DFT results

Crystal  Symmetry  Case  Theory  Remark  Result
Hf2TiC3  Immm, no. 71  -  PBEsol  -  mean density of states in a window of roughly ±0.4 eV centred on EF 0.158 states/eV per atom; Drude plasma energy ħω_p averaged over directions 3.491 eV; directionally averaged resistivity–mean free path product 26.03 10⁻¹⁶ Ω m²; alloy formation enthalpy from the Fm-3m parent compounds TiC and HfC 47.01 meV/atom
TiNbW2Al12  Fmmm  Hg substituting for Al (next to 8 Al, 1 Nb, 1 Ti and 2 W), 1 in 24  PBEsol  doubtful: the average over energy may be far from the value at the Fermi level itself, and can even change the other way  mean density of states in a window of roughly ±0.4 eV centred on EF 0.319 states/eV per atom
BaPt5  P6/mmm  Zn substituting for Pt (6-fold site), 3.33% Zn  PBE  doubtful: the average over energy may be far from the value at the Fermi level itself, and can even change the other way  mean density of states in a window of roughly ±0.4 eV centred on EF 0.715 states/eV per atom
Mo12IrRhNi2  Fm-3  -  PBEsol  -  mean density of states in a window of roughly ±0.4 eV centred on EF 1.141 states/eV per atom
silicon carbide  Cm, no. 8  V_Si^× defect (site 5 of 5), 30-atom cell  PBE  doubtful  mean density of states in a window of roughly ±0.4 eV centred on EF 0.075 states/eV per atom
TiMo  Cmmm, no. 65  Ti_Mo^× defect, 32-atom cell  PBEsol  -  mean density of states in a window of roughly ±0.4 eV centred on EF 1.142 states/eV per atom
HfTiSi4  F222, no. 22  Zr_Hf defect, 1 in 6  PBEsol  -  mean density of states in a window of roughly ±0.4 eV centred on EF 0.353 states/eV per atom
Pb2Si2GeC3  Fmm2  -  r²SCAN  -  mean density of states in a window of roughly ±0.4 eV centred on EF 0.280 states/eV per atom
CrTiHfN3  Imm2, no. 44  -  r²SCAN  -  mean density of states in a window of roughly ±0.4 eV centred on EF 0.326 states/eV per atom; spin polarization P close to the Fermi level -16.38 %; largest on-site spin moment 2.790 μ_B
ThPd  Pnma, no. 62  Ag_Pd defect, 1 in 16  PBEsol  -  mean density of states in a window of roughly ±0.4 eV centred on EF 0.897 states/eV per atom
Sr2HfRuO6  I4/m, no. 87  Pb_Sr defect, 1 in 6  PBEsol  doubtful  mean density of states in a window of roughly ±0.4 eV centred on EF 0.300 states/eV per atom; spin polarization P close to the Fermi level -61.72 %; total magnetization of the cell 6 μ_B
GaAlNAs  P3m1, no. 156  S_As defect, 11.1% S  PBEsol  -  mean density of states in a window of roughly ±0.4 eV centred on EF 0.110 states/eV per atom
CoNi3Si4  R3, no. 146  Mn_Co defect, 1 in 4  PBE  -  mean density of states in a window of roughly ±0.4 eV centred on EF 0.347 states/eV per atom
ZrWC  P3m1, no. 156  Zr_W^× defect, 27-atom cell  PBE  -  mean density of states in a window of roughly ±0.4 eV centred on EF 0.581 states/eV per atom
PtPdTe2S2  Pm, no. 6  Cl_S defect (next to 2 Pd and 1 Pt), 1 in 8  optB88-vdW  -  mean density of states in a window of roughly ±0.4 eV centred on EF 0.373 states/eV per atom
InPbTe2  R-3m, no. 166  Zn_In defect, 1 in 7  PBE  doubtful  mean density of states in a window of roughly ±0.4 eV centred on EF 0.395 states/eV per atom
GaAl  R-3m, no. 166  Sn_Ga defect, 25% Sn  vdW-DF-cx  doubtful: the k-mesh, or the interpolation on it, may be too coarse  mean density of states in a window of roughly ±0.4 eV centred on EF 0.403 states/eV per atom
Si4Ge3C  P-43m  Pb substituting for Ge, 1 in 12  GFN1-xTB (tight binding)  -  mean density of states in a window of roughly ±0.4 eV centred on EF 0.209 states/eV per atom
IrAgCuAl9  P4mm, no. 99  C_i^× defect, 24-atom cell  PBE  -  mean density of states in a window of roughly ±0.4 eV centred on EF 0.338 states/eV per atom
HfSTe  P-6m2, no. 187  Cl_S defect, 1 in 8  vdW-DF2  -  mean density of states in a window of roughly ±0.4 eV centred on EF 0.578 states/eV per atom
titanium monosilicide  Cmmm, no. 65  V_Si^× defect, 32-atom cell  PBEsol  -  mean density of states in a window of roughly ±0.4 eV centred on EF 0.670 states/eV per atom
WTaS3Se  Pm, no. 6  -  PBEsol  -  mean density of states in a window of roughly ±0.4 eV centred on EF 0.414 states/eV per atom
TaNbN2  Imm2, no. 44  -  r2SCAN+rVV10  -  mean density of states in a window of roughly ±0.4 eV centred on EF 0.066 states/eV per atom
WMoSe2Te2  Pm, no. 6  -  rev-vdW-DF2  doubtful: the average over energy may be far from the value at the Fermi level itself, and can even change the other way  mean density of states in a window of roughly ±0.4 eV centred on EF 0.306 states/eV per atom